DFT-r2SCAN predicts that Hf9InSn2 in P4/mmm has an average net Bader charge per Hf atom of 0.48 e, an average net Bader charge per In atom of -1.31 e and an average net Bader charge per Sn atom of -1.52 e.